When the reaction Zr* + 4 F* + 2 PEt3(g) → ZrF4(PEt3)2(g) at the added Zr atom (originally bonded to 6 F) on β-phase ZrF$_4$(100) with a single added ZrF$_4$ unit (lateral cell area of 1.54 nm²) is calculated with r2SCAN+rVV10 (remark: not checked against measurements), the overall reaction energy per atom removed is 0.18 eV.